With PBEsol ΔSCF on r²SCAN+rVV10 geometries, we obtain for an O atom (bonded to C and Si of the surface) of adsorbed atomic O on H-terminated 4H-SiC(000-1) (one H per surface C) (at a coverage of 1.02/nm²) (remark: not checked against measurements; at best metastable, as a reacted form is lower; a bond of the surface opens) an E_B(O 1s) − E_B(O 1s of O bonded to 2 H in gas-phase H2O) of -5.13 eV.
Calculations on an O atom (neighbours Ga at 1.91 Å (which has 4 O), In at 2.21 Å (5 O), In at 2.22 Å (6 O), In at 2.29 Å (6 O); 3.23 Å from the defect) at an O vacancy holding one H (charge 0; as H on metal; the missing O was bonded to 2 In and 1 Ga; nearest metals In at 1.7 Å, Ga at 2.0 Å, In at 2.2 Å, Zn at 3.8 Å and In at 3.9 Å) in amorphous In-Ga-Zn oxide (In:Ga:Zn = 2:1:1) with HSE06 on r²SCAN geometries (remark: not checked against measurements; a learned potential made the glass; it may ionize in a larger cell; this form is never the stable one in HSE06) yield a ¹⁷O Fermi contact term of -75.0 MHz, a smallest-magnitude principal component of the oxygen-17 hyperfine interaction of -62.0 MHz, an intermediate-magnitude principal value of the ¹⁷O hyperfine tensor of -62.0 MHz and an oxygen-17 principal hyperfine parameter A of largest magnitude of -101 MHz.
With DD-PBE0 on HSE06 geometries, we obtain for the complex formed by a F atom occupying a N lattice site and a Ca atom occupying a Ga lattice site in wurtzite GaN (charge 0, spin 1/2, about C1 symmetry, nucleus: Ga with 3 N at 1.96 Å, with the most spin) (remark: this charge is never the stable one) a ⁶⁹Ga quadrupolar coupling constant C_Q of 24.4 MHz and a local spin population from Voronoi analysis of 0.401 electrons.
Calculations on layered hexagonal (held flat) GaN with Ca on 16.7% of the cation sites and Zr on 16.7% of the cation sites (clamped to the wurtzite phase's (0001) plane at 0% biaxial strain, one quasi-random Ga32Ca8Zr8N48 cell) with r²SCAN+rVV10 (remark: not checked against measurements) yield a lattice parameter a of 3.356 Å and a c-axis lattice parameter of 5.027 Å.